Simulation summary

Rh (Fm-3m), H_i-O_i defect pair, 108-site cell, d(H–O) = 3.26 Å, 1 host neighbor in common, CN(H–Rh) = 6, CN(O–Rh) = 4
functional: r2SCAN meta-GGA
remark: not checked against measurements
binding energy (positive if they attract): -0.033 eV

Mo (Im-3m), Ti-F complex (substitutional Ti and off-center substitutional F on two Mo sites), 108-site supercell, pair separation 2.06 Å, lattice-site separation 3.15 Å, 4 common host neighbors, F coordinated by 4 Mo
functional: RPBE on rescaled r²SCAN geometries
remark: the same calculation in r2SCAN missed its lab check on indium's pairs in Cu and Ag; may include binding to the vacancy beside F
binding energy (positive if they attract): 0.327 eV

one H atom on free-standing monolayer 1H-WSe2 with two Se vacancies, one in each face and as close as they can be
functional: r²SCAN+rVV10
remark: barely checked against measurements
binding energy (at its deepest site, against the free atom, positive if bound): 2.53 eV
energy relative to ½ H2 (at its deepest site): -0.20 eV

RuAl (Pm-3m), pair of substitutional titanium atoms on the Al sublattice, CsCl-type structure, 108-site supercell, pair separation 3.06 Å, lattice-site separation 2.98 Å, 4 shared host neighbors
functional: RPBE on rescaled r²SCAN geometries
remark: not checked against measurements
binding energy (positive if they attract): -0.091 eV

single Y atom on freestanding monolayer 1H-WS2 with an O_S substitutional defect in the upper face
functional: HSE06+rVV10 on r²SCAN+rVV10 geometries
remark: the same calculation in r2SCAN+rVV10 missed its lab check
binding energy (at its deepest site, against the free atom, positive if bound): 3.37 eV
energy relative to the free atom (at the transition state for passing through): 2.90 eV
energy relative to an adatom on the pristine sheet (at its deepest site): -1.53 eV
energy relative to an adatom on the pristine sheet (at the transition state for passing through): 4.74 eV

Ru (P6_3/mmc), Mn_Ru-N_i pair, supercell, N_sites = 96
functional: PBEsol on rescaled r²SCAN geometries
remark: not checked against measurements; the functionals find different magnetic states
binding energy (of the most stable configuration found, positive if they attract): 0.588 eV

one Ga atom on free-standing graphene with a six-atom hole (one ring) whose 6 rim atoms each carry one F
functional: r²SCAN+rVV10
remark: this method missed its lab check; a lower state that displaces an atom of the sheet isn't counted
binding energy (at its deepest site, against the free atom, positive if bound): 0.93 eV
energy relative to bulk Ga (at its deepest site): 2.10 eV
energy relative to an adatom on the pristine sheet (at its deepest site): 0.05 eV

V/1H-MoTe2 free-standing monolayer with one Te2 double vacancy, both Te atoms of a column removed (one V atom)
functional: rev-vdW-DF2 on r²SCAN+rVV10 geometries
remark: the same calculation in r2SCAN+rVV10 missed its lab check
binding energy (at its deepest site, against the free atom, positive if bound): 4.53 eV
energy relative to the free atom (at the transition state for passing through): -3.61 eV
energy relative to an adatom on the pristine sheet (at its deepest site): -2.52 eV
energy relative to an adatom on the pristine sheet (at the transition state for passing through): -1.60 eV